Simulation summary

Formula	Symmetry	Method	Result
monoclinic Li4CoPtO6	#5	r2SCAN+U shifted to the HSE06 gap	n(0) 2.43; high-frequency dielectric constant ε∞ 5.89; n at 589 nm 2.71; Δn(λ → ∞) 0.251; optical birefringence at 589 nm 0.351; photon energy hν at the 1 per micron onset of direct absorption 2.42 eV
monoclinic C13H13N3O	#7	r2SCAN+rVV10	N 2p orbital occupancy per atom 3.7; centre of gravity of the occupied N 2p states with respect to the top of the valence band -5.49 eV